Calculated properties

Q: What does r²SCAN give for MnPd6Al [P4/mmm, no. 123]?
A: The n(Mn 3d) per atom summed over filled states is 5.4, the occupied Mn 3d band center relative to the Fermi level is -2.90 eV, the n(Pd 4d) per atom summed over filled states is 9.3, the occupied Pd 4d band center relative to the Fermi level is -2.78 eV, the n(Al 3p) per atom summed over filled states is 1.9 and the occupied Al 3p band center relative to the Fermi level is -3.92 eV.

Q: What does r²SCAN give for BaSrZnGa [F-43m]?
A: The n(Ga 4p) per atom summed over filled states is 3.2 and the occupied Ga 4p band center relative to the Fermi level is -0.81 eV.

Task: estimate the r²SCAN result for LaCu2Sn2 [I4/mmm, no. 139].
Answer: n(La 5d) per atom summed over filled states 2.2, occupied La 5d band center relative to the Fermi level -2.25 eV, n(La 4f) per atom summed over filled states 0.2, occupied La 4f band center relative to the Fermi level -1.60 eV, n(Cu 3d) per atom summed over filled states 9.7 and occupied Cu 3d band center relative to the Fermi level -3.30 eV

Task: estimate the r²SCAN result for Yb2Ni21B6 [Fm-3m, no. 225].
Answer: n(B 2p) per atom summed over filled states 2.8 and occupied B 2p band center relative to the Fermi level -4.72 eV

Q: What does r²SCAN give for ScB9N [R-3m]?
A: The n(Sc 3d) per atom summed over filled states is 1.6, the occupied Sc 3d band center relative to the Fermi level is -3.61 eV, the n(B 2p) per atom summed over filled states is 2.1, the occupied B 2p band center relative to the Fermi level is -6.02 eV, the n(N 2p) per atom summed over filled states is 4.0 and the occupied N 2p band center relative to the Fermi level is -6.82 eV.

Task: estimate the r2SCAN+rVV10 result for KLiNbBr6 [C2/c, no. 15].
Answer: n(K 3p) per atom summed over filled states 6.0, normalized first moment of the occupied K 3p projected density of states about the VBM -13.63 eV, n(Nb 4d) per atom summed over filled states 3.6, n(Br 4p) per atom summed over filled states 5.4 and normalized first moment of the occupied Br 4p projected density of states about the VBM -3.15 eV

Q: What does r²SCAN give for YNbB4 [P6/mmm]?
A: The n(Y 4d) per atom summed over filled states is 2.2, the occupied Y 4d band center relative to the Fermi level is -3.23 eV, the n(Nb 4d) per atom summed over filled states is 4.0, the occupied Nb 4d band center relative to the Fermi level is -4.15 eV, the n(B 2p) per atom summed over filled states is 2.4 and the occupied B 2p band center relative to the Fermi level is -4.80 eV.

Q: What does r²SCAN give for CoNiIrGa [F-43m, no. 216]?
A: The n(Ga 4s) per atom summed over filled states is 1.2, the occupied Ga 4s band center relative to the Fermi level is -7.95 eV, the n(Ga 4p) per atom summed over filled states is 2.6 and the occupied Ga 4p band center relative to the Fermi level is -4.49 eV.

Task: estimate the r²SCAN result for LaIrAl4 [Cmcm].
Answer: n(La 5d) per atom summed over filled states 2.5, occupied La 5d band center relative to the Fermi level -2.33 eV, n(La 4f) per atom summed over filled states 0.2, occupied La 4f band center relative to the Fermi level -1.61 eV, n(Ir 5d) per atom summed over filled states 8.2 and occupied Ir 5d band center relative to the Fermi level -3.21 eV

Task: estimate the r²SCAN result for Ca2Au4ZnSn3 [P-4m2, no. 115].
Answer: n(Au 5d) per atom summed over filled states 9.7, occupied Au 5d band center relative to the Fermi level -5.06 eV, n(Zn 3d) per atom summed over filled states 10, occupied Zn 3d band center relative to the Fermi level -7.50 eV, n(Sn 5s) per atom summed over filled states 1.6 and occupied Sn 5s band center relative to the Fermi level -7.70 eV

Q: What does r²SCAN give for Y4Al [I4/m, no. 87]?
A: The n(Y 4d) per atom summed over filled states is 2.0, the occupied Y 4d band center relative to the Fermi level is -1.16 eV, the n(Al 3p) per atom summed over filled states is 2.4 and the occupied Al 3p band center relative to the Fermi level is -1.89 eV.

Q: What does r²SCAN give for ScFe3C [Pm-3m, no. 221]?
A: The n(Sc 3d) per atom summed over filled states is 1.9, the occupied Sc 3d band center relative to the Fermi level is -1.82 eV, the n(Fe 3d) per atom summed over filled states is 6.7, the occupied Fe 3d band center relative to the Fermi level is -2.16 eV, the n(C 2p) per atom summed over filled states is 3.6 and the occupied C 2p band center relative to the Fermi level is -4.97 eV.